* Si(001)-2×1 slab with Ge as its top layer and no other adsorbates, reaction Ga(C2H5)2* → GaC2H5* + H* + C2H4(g) (β-hydride elimination; the group's β H atom goes to a surface Ge atom that is three or more bonds from its site) at the two atoms of one dimer (Ge-Ga(C2H5)2 and Ge-H), cell area 2.36 nm²: r2SCAN+rVV10 (remark: the surface rearranged as it relaxed) ZPE correction to E_a -0.13 eV, ZPVE correction to the reaction energy to the separated products -0.15 eV
* bare Ge(001)-2×1 surface, reaction Ge2H6(g) → Ge2H5* + H* (dissociative adsorption; Ge2H5 goes to the Sn atom and H to the Ge atom) at neighbouring atoms of two dimers in one row (bare Ge and bare Sn), 2.56 nm² supercell: r2SCAN+rVV10 difference in zero-point energy between the transition state and the adsorbed state -0.10 eV, zero-point energy correction to the transition-state energy relative to the separated reactants -0.10 eV, change in the pre-reaction adsorption energy on including ZPE 0.01 eV, zero-point correction to ΔE_rxn, from the separated reactants to the product -0.01 eV
* F-covered α-quartz SiO2(0001) at 9.7 F nm⁻², etch step (*O)SiF3 + Cl(g) → *O• + SiClF3(g) (Cl• breaking the last Si-O back bond, from the Si side; once the site has reacted with 1 HF), 1.44 nm² supercell: r2SCAN+rVV10 ZPVE correction to the activation barrier from the adsorbed state -0.04 eV
* clean GaP(001)-2×4 mixed-dimer model, reaction H2S(g) → SH* + H* (dissociative adsorption; SH goes to the Ga atom and H to the P atom) at the two atoms of one dimer (bare Ga and bare P), cell area 2.36 nm²: r2SCAN+rVV10 ZPE(TS) − ZPE(adsorbed reactants) -0.10 eV, zero-point energy correction to the transition-state energy relative to the separated reactants -0.03 eV, vibrational zero-point contribution to the adsorption energy ΔE_ads in the pre-reaction complex 0.07 eV, zero-point-energy change from the separated reactants to the product 0.05 eV
* NH2/NH-terminated a-Si3N4 (4.3 NH2 nm⁻², 4.3 NH nm⁻²), etch step (*N)2(*NH)Si(NH2) + HF(g) → (*N)(*NH)SiF(NH2) + *NH (HF breaking the Si-N back bond (to *N)), four-coordinate Si site, Si-N = 1.71/1.71/1.81/1.85 Å in the initial state, 1.85 Å bond dissociates, 1.16 nm² periodic cell: r2SCAN+rVV10 (remark: one patch of a glass that a learned potential made; one site of one small amorphous model; the surface is metastable, as it has a lower form) change in zero-point energy from the adsorbed reactant to the transition state 0.03 eV, ZPE correction to the transition-state energy relative to the separated reactants 0.10 eV, ZPE(adsorbed reactant state) − ZPE(separated reactants) 0.08 eV
* bare Al(111), reaction WF6 → WF5* + F* (dissociative adsorption), 1.10 nm² cell: r2SCAN+rVV10 (remark: the saddle covers only a later part of the step) difference in zero-point energy between the transition state and the adsorbed state 0.03 eV, zero-point energy correction to the transition-state energy relative to the separated reactants -0.02 eV
* InAs (110) surface, otherwise clean, reaction AsH2* → AsH* + H* (decomposition of an adsorbed fragment; the group's H moves to a surface As atom that is three or more bonds from its site) at two bonded surface atoms (In-AsH2 and As-H), 1.57 nm² supercell: r2SCAN+rVV10 (remark: the surface rearranged as it relaxed) ΔE_ZPE of activation -0.06 eV
* Si(100)-2×1 fully terminated by H–Si–Si–H dimers, reaction Si-H* + Al(acac)3 → Si-Al(acac)2* + Hacac (ligand exchange on a hydrogen-ended surface), cell area 1.18 nm²: r2SCAN+rVV10 (remark: crowded by its periodic images) ZPE(TS) − ZPE(adsorbed reactants) 0.00 eV, zero-point energy correction to the transition-state energy relative to the separated reactants 0.00 eV
* a-Si2N2O (1.7 NH2 nm⁻², 3.4 OH nm⁻², 3.4 NH nm⁻²), etch step (*NH)2(*O)Si(OH) + H2O(g) + H2O(g) → (*NH)2Si(OH)2 + *OH + H2O(g) (H2O breaking the Si-O back bond, with a second H2O as the proton's relay), at the Si atom initially bonded to two O (1.62, 1.66 Å) and two N (1.70, 1.73 Å), 1.66 Å bond cleaved, 1.18 nm² surface cell: r2SCAN+rVV10 (remark: one patch of a glass that a learned potential made; one site of one small amorphous model; the surface is metastable, as it has a lower form) change in zero-point energy from the adsorbed reactant to the transition state -0.07 eV, ZPE correction to the transition-state energy relative to the separated reactants 0.14 eV, vibrational zero-point term in the energy of co-adsorption of both unreacted molecules 0.22 eV
* Co(0001) clean surface, reaction OMe* + H* → MeOH (ligand's removal by adsorbed hydrogen; following MeOH → OMe* + H*), 0.84 nm² supercell: r2SCAN+rVV10 zero-point correction to the activation barrier, from the start of the path -0.09 eV, ZPE(separated products) − ZPE(initial state) 0.07 eV
* Ge(111), with one H on each top Ge atom, etch step (*Ge)Si(OH)3 + HF(g) + H2O(g) → *GeH + H2O(g) + SiF(OH)3(g) (HF breaking the last Si-Ge back bond, with H2O as the proton's relay), 1.25 nm² cell: r2SCAN+rVV10 change in zero-point energy from the adsorbed reactant to the transition state 0.01 eV, ZPE correction to the transition-state energy relative to the separated reactants 0.21 eV, vibrational zero-point term in the energy of co-adsorption of both unreacted molecules 0.19 eV, zero-point correction ΔE_ZPE to the energy of reaction from isolated reactants to isolated products -0.01 eV
* aminated monoclinic HfO2 (001), bearing 3.8 bridging NH2 per nm² and 3.8 bridging OH per nm², etch step *Hf + *OH + HF(g) + NH3(g) → *Hf-F + H2O(g) + NH3(g) (HF turning OH into H2O, with NH3 as the proton's relay), 1.06 nm² supercell: r2SCAN+rVV10 (remark: the path doesn't form the gaseous product; the surface is metastable, as it has a lower form) ZPVE correction to the activation barrier from the adsorbed state -0.07 eV, zero-point energy correction to the transition-state energy, relative to the separated reactants 0.11 eV